DFT results

HSE06-D3(BJ)//r²SCAN+rVV10 predicts that tricarbonyl(1,3-cyclohexadiene)ruthenium adsorbed on a full inhibitor layer of butylphosphonic acid (bound by BuPO3H2 + OH* → PC4H10O3* + H2O; 3.4 per nm²), less one molecule per cell, on amorphous SiO2 with 4.1×10¹⁴ OH/cm² (in-plane cell area 1.45 nm²) (remark: not checked against measurements; one patch of a glass that a learned potential made; the slab has a lower form) has a non-dissociative adsorption energy (negative if bound) of -0.86 eV. PBEsol on HSE06 geometries predicts that the V_In-Ti_In complex in bixbyite indium sesquioxide (charge -1, spin 1/2, on the In site with 6 O at a mean 2.18 Å and the In site with 6 O at a mean 2.19 Å, about C1 symmetry, nucleus: In with 6 O at 2.13 to 2.23 Å, 4.7 Å from the atom with the most spin) (remark: this charge is never the stable one) has an atomic spin population (Voronoi partitioning) of 0.000 electrons.